First-principles data

Compound, Symmetry, System, Method, Remark, Result
Rb₂NaAs (rubidium sodium arsenide), "P6₃/mmc, no. 194", "(101̄0) face, 9.3 Å film", HSE06, -, calculated E_g 0.27 eV
Y3GaS6, Cmc21, "Zn substituting for Ga, 1 in 4", PET-OMat-S+D3(BJ) (machine-learned potential), -, energy of substitution 0.90 eV
RbAg₂Cl₃ (rubidium silver chloride), -, "(010) thin film, about 8 Å thick (on the ordered crystal's own axes), with Na for the outermost Ag", HISS, -, conduction band minimum below the vacuum level 1.76 eV
InGa₄P₅ (indium gallium phosphide), "R3m, no. 160", "(112̄0) face, 5.9 Å film", PBEsol, -, conduction band minimum below the vacuum level 4.98 eV
Ta₂VC₂Si, "I4mm, no. 107", "neutral vacant Si site, 30-atom cell, from the pure elements", MACE-MPA-0 (machine-learned potential), -, defect formation enthalpy ΔH_f 1.26 eV
SeO₂, "Pmc2₁, no. 26", "substitutional Pb on the Se site (site 2 of 2), 6.25% Pb", GW (G0W0 from r²SCAN), -, calculated largest spacing between adjacent energy levels near the Fermi level 2.100 eV; calculated gap between the highest occupied and lowest unoccupied levels 1.946 eV
AlBPSb, "P3m1, no. 156", -, PET-OMAD-S (machine-learned potential), -, elastic stiffness coefficient c44 35.18 GPa; ν (Hill average) 0.261; longitudinal sound velocity v_l (polycrystalline) 6.099 km/s; polycrystalline transverse sound velocity 3.467 km/s; elastic-constant Debye temperature T_D 428.6 K
SrMoNiP₂ (strontium molybdenum nickel phosphide), "I4̄m2, no. 119", "(100) face, 3.9 Å film", HISS, doubtful: it includes the strain energy of another functional's geometry, surface energy σ 1.07 J m⁻²
CoNi₃Al₃ intermetallic, "Imm2, no. 44", -, rMS-RPBEl, -, average DOS within approximately ±0.2 eV of the Fermi level 0.622 states/eV per atom; spin polarization near the Fermi level -22.03 %; maximum local spin moment 1.469 Bohr magnetons
Au₄Sn₃Sb (gold tin antimonide), "Pmm2, no. 25", -, r²SCAN, -, average DOS within approximately ±0.4 eV of the Fermi level 0.419 states/eV per atom
rhombohedral perovskite LaCuO₃, -, "neutral antisite La on the Cu sublattice, 40-atom cell, from the pure elements", vdW-DF, -, defect formation enthalpy ΔH_f -3.98 eV
Pt₃S₂Se₂Te₂ (010) surface, "Cm, no. 8", 7.7 Å film, SG4, -, work function φ 4.97 eV
Hf₂VZn intermetallic, "P4/mmm, no. 123", -, HSE06, -, average DOS within approximately ±0.4 eV of the Fermi level 0.940 states/eV per atom
NbPd₂ intermetallic, "Immm, no. 71", "(010) face, 7.8 Å film", r²SCAN, -, average DOS within approximately ±0.2 eV of the Fermi level 0.812 states/eV per atom
NaLa2TlSe2S2, P2/m, -, LDA, doubtful: it includes the strain energy of another functional's geometry, energy relative to the composition-weighted average of NaLa₂TlSe₄ and NaLa₂TlS₄ in their P2/m forms 9.729 meV/atom
LaCaAu₂Ga₂ intermetallic, "C2/m, no. 12", -, PBEsol, "doubtful: the k-mesh, or the interpolation on it, may be too coarse", length of lattice vector a 7.903 Å; b lattice parameter 4.554 Å
SrZn2Al5, Immm, -, MACE-MPA-0 (machine-learned potential), -, modulus of rigidity (Hill average) 33.94 GPa; Hill-averaged Young's modulus 85.78 GPa; ν (Hill average) 0.264; longitudinal sound velocity v_l (polycrystalline) 5.267 km/s; polycrystalline transverse sound velocity 2.984 km/s; elastic-constant Debye temperature T_D 368.7 K
Cd₂Hg₂SeTe₃, "Pm, no. 6", -, PBEsol, -, formation energy -0.28 eV/atom
CaMgIn intermetallic, "P4/nmm, no. 129", "(100) face, 8.9 Å film", LDA, -, average DOS within approximately ±0.2 eV of the Fermi level 0.602 states/eV per atom
HfMoGe (hafnium molybdenum germanide), "Pnma, no. 62", -, PBEsol, -, average DOS within approximately ±0.4 eV of the Fermi level 0.465 states/eV per atom
TaMo3, P-1, "W substituting for Mo (site 3 of 4), 1 in 24", PBEsol, -, average DOS within approximately ±0.4 eV of the Fermi level 0.491 states/eV per atom
Sc₅RhAu₄ intermetallic, "P4/mmm, no. 123", "neutral vacant Au site (14-fold site), 40-atom cell", r²SCAN+SOC, -, average DOS within approximately ±0.4 eV of the Fermi level 0.664 states/eV per atom
La3BiSe2, P-3m1, "(10-10) surface, 15.2 Å film", r²SCAN, -, surface energy σ 0.98 J m⁻²
Cu₂C₂N₂TeS, "Pm, no. 6", -, HSE06, -, hole effective mass (harmonic mean over directions) 0.483 mₑ